Simulation summary

formula	method	remark	result	measured
In(101) deposited on In2O3(0001) (corundum type)	r2SCAN+rVV10 with HSE06 band edges	-	electron barrier -0.60 eV	-
ErSb on 6H-SiC(0001)	r2SCAN with HSE06 band edges	this method failed its lab check; 4f levels left out	electron barrier 1.38 eV; hole barrier 1.53 eV	-
Rh(111) deposited on spinel-structured ZnGa2O4(001)	r2SCAN+rVV10 with HSE06 band edges	-	electron barrier 1.38 eV	-
B0.8Mg0.2O1.2N0.13/GaN insulator-semiconductor interface	r2SCAN with hybrid band edges	a learned potential made the glass; this method failed a lab check: barrier for electrons	electron barrier 3.883 eV	-
Pt2Si(101) (I4/mmm) contact on BeSiN2(010) (Pna21)	r2SCAN+rVV10 with HSE06 band edges	this method failed a lab check: a barrier's change between two metals on one substrate	electron barrier 3.94 eV; hole barrier 2.56 eV	-
Zr2Pd–β-Ga2O3(001) interface	r2SCAN with HSE06 band edges	this method failed its lab check	electron barrier -0.07 eV; hole barrier 4.26 eV	-
Pt2Si–3C-SiC(110) interface	r2SCAN with HSE06 band edges	this method failed its lab check	electron barrier 0.43 eV; hole barrier 1.80 eV	Pt2Si on SiC (α): Schottky barrier for electrons 1.26 eV (n-type, polycrystalline silicide contact)
YNi3–AlN(0001) interface	r2SCAN with HSE06 band edges	this method failed its lab check	electron barrier 2.93 eV; hole barrier 2.68 eV	-
Hf3Si2(100) (P4/mbm) contact on GaAs(100) (F-43m)	r2SCAN+rVV10 with HSE06 band edges	this method failed a lab check: a barrier's change between two metals on one substrate	electron barrier 0.82 eV; hole barrier 0.48 eV	-
Pt2Ge–GaN(0001) interface	r2SCAN with HSE06 band edges	this method failed its lab check	electron barrier 0.88 eV; hole barrier 2.27 eV	-
CoSi2 on Si(001), with segregated Sr	r2SCAN with HSE06 band edges	this method failed its lab check	electron barrier 0.29 eV; hole barrier 0.83 eV	-
Ti3Al(0001) (P63/mmc) contact on Mg3NF3(100) (Pm-3m)	r2SCAN+rVV10 with HSE06 band edges	this method failed a lab check: a barrier's change between two metals on one substrate	electron barrier 1.86 eV; hole barrier 3.62 eV	-